Calculated properties

| Compound | Symmetry | System | Functional | Remark | Result |
|---|---|---|---|---|---|
| In-Ga-Zn oxide (amorphous, 5:1:6 metal atomic ratio) | - | O atom (bonded to 1 Ga and 2 Zn at 1.83 to 1.98 Å), pristine, quenched model 1 | HSE06 on r2SCAN geometries | such values missed their lab check; a learned potential made the glass | C_Q(¹⁷O) -4.28 MHz |
| monoclinic HfO2 | P21/c | interstitial N next to interstitial N, in its lowest form at each charge | DD-r2SCAN | not checked against measurements | V_rel (q = 0) 13.1 Å3; slope of the defect formation energy versus biaxial strain in the (001) plane (tensile positive) for charge state 0 -99 meV/%; strain derivative of the defect formation energy under uniaxial tension along [100], charge state 0 -55 meV/% |
| [Co(NH₂OH)(H₂O)₅]²⁺ + NH₂OH ⇌ [Co(NH₂OH)₂(H₂O)₄]²⁺ + H₂O in water | - | ligand, in any protonation state: hydroxylamine | r2SCAN-D4/SMD//B3LYP-D4 with no outer waters | the same calculation in ωB97M-V/SMD missed its lab check; the method's mean absolute error on like measurements is 8.8 log units | log K for binding at 25 °C 3.9 |
| gas-phase reaction SiCl3Br → SiCl2Br + Cl | - | - | ωB97M-V//PBE0-D3(BJ) | - | bond-breaking enthalpy at 298 K 456.1 kJ mol⁻¹; Gibbs free energy of reaction at 298 K and 1 bar 411 kJ mol⁻¹; Gibbs free energy of reaction at 500 K and 1 bar 380 kJ mol⁻¹; Gibbs free energy of reaction at 700 K and 1 bar 349 kJ mol⁻¹ |
| P(CH₃)₃ adsorbate on the aluminum-terminated (001) face of θ-CuAl₂ | - | - | detailed balance with unit sticking on r2SCAN+rVV10//rev-vdW-DF2 | the same calculation in rev-vdW-DF2 missed its lab check on binding energies | log10 k_des(200 °C) in s⁻¹ 3.0; log10 k_des(300 °C) in s⁻¹ 5.2; log10 k_des(400 °C) in s⁻¹ 6.8 |
| silicon-doped HfO₂, antipolar orthorhombic phase (Pbca), dopant concentration 6.25% of cation sites | - | film constrained in plane to the (111) net of the polar phase, biaxially strained by +1%, own lowest-energy orientation, alloy modeled by one Hf₃₀Si₂O₆₄ SQS | HSE06 on r2SCAN+rVV10 geometries | not checked against measurements | calculated Eg (counting any defect levels) 5.55 eV |
| orthorhombic Ti₃Pt₅ | Ibam, no. 72 | r2SCAN-optimized geometry with lattice parameters a < c < b | r2SCAN with spin–orbit coupling | - | Sharvin conductance per unit area through the (001) plane 0.296 ×10¹⁵ S/m²; Sharvin conductance per unit area through the (100) plane 0.366 ×10¹⁵ S/m²; Sharvin conductance per unit area through the (010) plane 0.239 ×10¹⁵ S/m²; Sharvin conductance per unit area through the (110) plane 0.349 ×10¹⁵ S/m²; Sharvin conductance per unit area through the (101) plane 0.342 ×10¹⁵ S/m²; Sharvin conductance per unit area through the (011) plane 0.288 ×10¹⁵ S/m² |
| intermediate in the aqueous oxidation of the Si-Si bond of SiH2(OH)-Si(OH)3 (a cluster model of silicon) by peracetic acid | - | 3 further explicit waters, etchant at 1 mol/L, multistep oxidation; at this point: with the bond whole | B3LYP-D4/C-PCM | - | Si(central)–Si(leaving) bond length 2.380 angstrom |
| [Co(C₂HO₄)(H₂O)₅]⁺ dissolved in water | - | octahedral, quartet, ligand bound by 1 carboxyl O, protonated at carboxyl O; ligand, in any protonation state: oxalate | B3LYP-D4/C-PCM with no outer waters | - | highest ν_harm 3827 1/cm |
| β-Si3N4 | P63/m | Ir on Si's site, charge +1 | r²SCAN | - | Si Bader charge averaged over 3 atoms located 3.1 Å from the center of the defect 3.09 e; N Bader charge averaged over 2 atoms located 3.3 Å from the center of the defect -2.31 e; Si Bader charge averaged over 2 atoms located 3.3 Å from the center of the defect 3.08 e; Si Bader charge averaged over 2 atoms located 3.6 Å from the center of the defect 3.08 e |
| oxygen vacancy in amorphous Ga–Zn–O (Ga:Zn = 1:2) | - | EF at CBM, ½O₂ as reference state, 156-atom structure no. 1 | r²SCAN | a learned potential made the glass; not checked against measurements | formation energy at the most stable site in charge state +2 2.68 eV; formation energy at the most stable site in charge state 0 2.84 eV |
| wurtzite aluminum nitride | - | Zr(Al)–V(Al) center, most stable configuration of each charge state | DD-r2SCAN | not checked against measurements | transition level ε(0/1-) measured from the VBM 2.57 eV; linear pressure coefficient of ε(0/-1) − E_VBM 0 meV/GPa; pressure coefficient of the depth of the (0/-1) charge transition level below the conduction band edge 44 meV/GPa |
| bare (110) face of RuAl | - | C atom (bonded to 3 H and N; one of 6 alike) of intact adsorbed ZrCp(NMe2)3, θ = 1.00 nm⁻² | r2SCAN on r2SCAN+rVV10 geometries | - | Bader effective charge of carbon in the ground state 0.35 e; Bader charge on core-ionised C, counting the hole's positive charge -0.78 e; change in adsorbate Bader electron population from the ground state to the core-hole state (overestimates electron transfer) 0.59; initial-state C 1s CLS range over like atoms (max − min) 0.44 eV |
| free pair of neutral phosphorus and silver atoms | - | spin treatment: unrestricted, state: lowest found | scalar-relativistic r2SCAN | - | expectation value of S² at a separation of 0.6 Å 0.00; expectation value of S² at a separation of 0.7 Å 0.00; expectation value of S² at a separation of 0.8 Å 2.01; expectation value of S² at a separation of 0.9 Å 2.01; expectation value of S² at a separation of 1 Å 2.01; expectation value of S² at a separation of 1.1 Å 2.01 |
| gaseous HfCp2H | - | name: bis(cyclopentadienyl)hydridohafnium | ωB97X-D3(BJ) | - | length of the shortest bond between central Hf and ligand C 2.445 angstrom; center-to-ligand d_max(Hf–C) 2.505 angstrom; distance from central Hf to ligand H 1.895 angstrom; angle at Hf between the Cp ring centers 142 deg; Cg–Hf–H angle (Cg = Cp ring centroid) 109 deg |
| P21/c ZrO₂ co-doped with 6.25% La and 3.12% Si on the cation sublattice, charge-compensated by vacancies on 1.56% of O sites | - | fully relaxed, single Zr₂₉La₂SiO₆₃ SQS | GGA-PBEsol | not checked against measurements | one third of the trace of the optical dielectric tensor 5.15 |
| antipolar Pbca-ZrO₂ with 3.12% of the host cations replaced by beryllium and 1.56% of the oxygen sites left vacant to compensate | - | fully relaxed, single Zr₃₁BeO₆₃ SQS | HSE06 on r2SCAN+rVV10 geometries | not checked against measurements | relative energy with respect to the ferroelectric Pca2_1 phase -3.7 meV per formula unit |
| In-Ga-Zn oxide (amorphous, 1:1:2 metal atomic ratio) | - | Ga atom (neighbours O at 1.82, 1.85 and 1.86 Å; nearest metal Ga at 3.04 Å; 1.89 Å from the defect) with the most spin in its sphere at an O vacancy holding one H (charge 0; as H on metal; the missing O was bonded to 2 Ga and 1 Zn; nearest metals Ga at 1.9 Å, Zn at 2.5 Å, Ga at 2.7 Å, Zn at 3.1 Å and Zn at 3.2 Å) | r²SCAN | not checked against measurements; a learned potential made the glass; this method's Ga and In couplings were 30 to 70% too small in two measured radicals; the isotropic part lacks core polarization; this form is never the stable one in HSE06 | ⁶⁹Ga isotropic HFC constant 2074 MHz; smallest-magnitude principal value of the ⁶⁹Ga hyperfine tensor 2000 MHz; principal ⁶⁹Ga HFCC (middle in magnitude) 2001 MHz; ⁶⁹Ga hyperfine tensor eigenvalue of greatest magnitude 2221 MHz |
| SiO₂(101) (α-cristobalite, single SiOH: 4.9 nm⁻²) | - | C atom (in a molecule with no bond to the surface; bonded to H and 2 C; one of 5 alike) of intact adsorbed SiPh(OMe)3, θ = 0.61 nm⁻² | PBEsol ΔSCF on r2SCAN+rVV10 geometries | not checked against measurements | core-level C 1s binding-energy shift (relative to C bonded to H and 2 C in gaseous SiPh(OMe)3, 1.39 and 1.39 Å from its heavy neighbours) 0.74 eV |
| the gas-phase oxidative addition Ir(EtCp) + H2O → IrH(EtCp)(OH) | - | - | transition-state theory with Eckart tunneling on r2SCAN-D4//ωB97X-D3(BJ) | the same calculation in ωB97M-V missed its lab check on rates; needs a change of spin, so may be far slower; overstated, as the saddle lies below the reactants; may be far slower at low pressure; strong spin-orbit coupling is left out | base-10 logarithm of the bimolecular rate constant in cm³ molecule⁻¹ s⁻¹ for the singlet path at 100 °C in the high-pressure limit -9.3; base-10 logarithm of the bimolecular rate constant in cm³ molecule⁻¹ s⁻¹ for the singlet path at 200 °C in the high-pressure limit -9.2; base-10 logarithm of the bimolecular rate constant in cm³ molecule⁻¹ s⁻¹ for the singlet path at 300 °C in the high-pressure limit -9.2; base-10 logarithm of the bimolecular rate constant in cm³ molecule⁻¹ s⁻¹ for the singlet path at 400 °C in the high-pressure limit -9.3 |
| OH⁻ attack on a Si(OH)₃-OSiH₃ cluster representing SiO₂ with Si–O bond rupture in aqueous medium | - | associative pathway, 4 additional explicit waters, etchant concentration 1 mol/L | LC-ωPBE-D3(BJ)/SMD//B3LYP-D4 | this method missed its lab check; the change with temperature is unreliable | log₁₀(k_TST/s⁻¹) per bond (80 °C, [etchant] = 1 M) 2.7 |
| inward diffusion of N at the Si-terminated hexagonal MoSi2(10-11) surface | - | from the most stable adsorbed state of N to its most stable absorbed state at depth ≤ 2.15 Å, at 1.4 atoms/nm² | rev-vdW-DF2 | not checked against measurements | Ea (overall, without ZPE) 1.20 eV; ZPE correction to Ea -0.03 eV; preexponential factor A at 300 °C 8.3e+12 s⁻¹ |
| the gas-phase reaction TaMe5 + H2S → TaMe4(SH) + CH4 | - | - | PBE0-D3(BJ) | not checked against measurements | enthalpy of reaction at 298 K -128.6 kJ mol⁻¹; reaction entropy ΔSr (298 K, 1 bar) 4 J/(mol K) |
| gas-phase dissociation CF2=CFCH=CH2 → CH2CHCFCF + F | - | parent molecule: 1,1,2-trifluoro-1,3-butadiene | B2GP-PLYP-D3(BJ)//ωB97X-D3(BJ) | not checked against measurements | energy required to break the bond at T = 0 K 5.48 eV |
| bare (100) face of TiN | - | reaction HfCp(OMe)3 → Hf(C5H5)(OMe)2* + OMe* (HfCp(OMe)3 = (cyclopentadienyl)trimethoxohafnium), 1.16 nm² surface unit cell | optB88-vdW//r2SCAN+rVV10 | r2SCAN+rVV10 missed its lab check on barriers; crowded by its periodic images | barrier height measured from the adsorbed state 1.34 eV; saddle-point energy relative to the isolated reactants -1.82 eV |
| Si-N bond breaking by H2O (NH₃-assisted, aqueous, Si3N4 cluster model Si(NHSiH₃)₂(OH)-NHSiH₃) | - | associative pathway, 3 additional explicit waters, etchant concentration 1 mol/L | ωB97M-V/C-PCM//B3LYP-D4 | this method missed its lab check; the change with temperature is unreliable; ωB97M-V's Si-N barriers are far below those from measured etch rates | log₁₀(k_TST/s⁻¹) per bond (80 °C, [etchant] = 1 M) -0.9 |
| clean (111) surface of copper in comparison with amorphous TiO₂ bearing 4.1 OH per square nanometer | - | initial uptake of HfI4 with no inhibitor, precursor partial pressure 10 Pa | transition-state theory on r2SCAN+rVV10 (no better than guessing on published processes) | this method missed its lab check on sticking probabilities; first steps on ideal surfaces, not a film's selectivity; one patch of a glass that a learned potential made; this approach missed its lab check on selectivity; uptake on Cu(111) may be too high; uptake on TiO2 may be too high | log10 of the ratio of the uptake rate on Cu(111) to that on TiO₂ at 150 °C 0.0; log10 of the ratio of the uptake rate on Cu(111) to that on TiO₂ at 250 °C 0.0; log10 of the ratio of the uptake rate on Cu(111) to that on TiO₂ at 350 °C 0.0 |
| amorphous In₂O₃ (a-In₂O₃) | - | In atom (bonded to 6 O; 3.56 Å from the defect) at an O vacancy (charge +2; the missing O was bonded to 3 In; nearest metals In at 2.1 Å, In at 2.1 Å, In at 2.3 Å, In at 3.5 Å and In at 3.6 Å) | r²SCAN | such values missed their lab check, which had only other elements; a learned potential made the glass; includes a lasting rearrangement of the glass | indium-115 quadrupolar coupling C_Q -142 MHz; ηQ 0.89 |
| the gas-phase dissociation AlCl2(dmp)⁺ → AlCl(dmp) + Cl⁺ | - | dmp: 3-dimethylaminopropyl | ωB97M-V//ωB97X-D3(BJ) | not checked against measurements | dissociation energy at 0 K 10.15 eV |
| α-alumina | R3̄c, no. 167 | Cr(Al) defect, 1×10^20 uncharged defects per cm³, each with 3 unpaired electrons | r2SCAN + T-matrix and Boltzmann transport | this method missed its lab check; leaves out scattering by the defect's spin or reorientation | 300 K lattice thermal conductivity k⊥c 36.8 W/m-K; κph(300 K) along c 38.1 W/m-K |
| cubic boron phosphide | - | Si(P) defect, BTE-RTA, T = 300 K, q = -1, n_def = 1e20 cm⁻³, carrier-phonon scattering not included | PBEsol (partly with r2SCAN force constants) + T-matrix and Boltzmann transport | the same calculation in r2SCAN missed its lab check on dopants that give free carriers; the change in the bonds probably reaches beyond the atoms calculated | phonon frequency at 50% cumulative lattice thermal conductivity 5.2 THz; Λph at 50% cumulative κph 700 nm |
| amorphous In-Ga-Zn oxide (In:Ga:Zn = 1:2:1) | - | O atom (bonded to 1 In, 1 Ga and 2 Zn at 1.94 to 2.35 Å), defect-free, quenched sample 1 | HSE06 on r2SCAN geometries | such values missed their lab check; a learned potential made the glass | C_Q(¹⁷O) -2.65 MHz |